Simulation summary

rhombohedral MoV$_{4}$SSe$_{9}$ (R3m), neutral vanadium vacancy (site 4 of 4), simulation box of 45 atoms
functional: rVV10
mean outward shift of the defect site's first shell of neighbours: -0.011 Å
largest shift of a host atom: 0.086 Å

monoclinic Bi$_{2}$Sb$_{2}$STe$_{5}$ (Cm), free-standing 2D crystal, 1 monolayer
functional: rev-vdW-DF2
mean electron effective mass: 0.10 m_e

chalcopyrite AgInSe$_{2}$ (I$\bar{4}$2d), chromium at the indium position, 1-in-8 replacement
functional: DFT-PBEsol
net spin moment of the cell: 2.926 μB
largest spin moment on one atom: 2.802 μB

monoclinic AgP$_{3}$O$_{8}$ (C2/m), platinum at the silver position, 1-in-4 replacement
functional: DFT-HSE06
remark: doubtful: two programs disagree under PBEsol
largest spin moment on one atom: 0.551 μB

rhombohedral VW$_{8}$Mo$_{4}$(10$\bar{1}$1) slab (R$\bar{3}$m), t$_{film}$ = 11.4 Å
functional: r²SCAN+SOC
work function: 4.1 eV

BaCa7Pb16 (Pm)
functional: PET-MAD-S 1.6 (machine-learned potential)
remark: doubtful: the cell and its end members may not have kept one structure
energy of mixing from BaPb2 and CaPb2 in the Pnma structure: 9.393 meV/atom

monoclinic MgSbSe$_{2}$Br(110) slab (C2/m), t$_{film}$ = 11.3 Å
functional: DFT-HSE06
calculated smallest direct gap: 2.428 eV

YBiO3 (R-3), (0001) surface, 4.9 Å film
functional: DFT-r2SCAN
electron affinity: 0.9 eV

monoclinic ScIBr (P2$_{1}$/m), sulfur at the bromine position, 1-in-8 replacement
functional: rVV10
density of states within about 0.4 eV of the Fermi level: 0.758 states/eV per atom

hexagonal Mg$_{2}$Ge$_{3}$O$_{8}$ (P6$_{3}$mc), copper at the magnesium position (4-fold site), 1-in-4 replacement
functional: DFT-r2SCAN
net spin moment of the cell: 1 μB
largest spin moment on one atom: 0.648 μB

monoclinic K$_{2}$HOBr (P2$_{1}$/m)
functional: PBE0@PBE
calculated band gap: 6.1 eV

orthorhombic ZrRh (Cmcm)
functional: RPA@r²SCAN
formation energy: -0.8 eV/atom